1. CuGa(Te1−xSex)2 (x = 0.625) (space group I-42d, No. 122), chemically disordered alloy: DFT-HSE06 theoretical band gap Eg 1.2 eV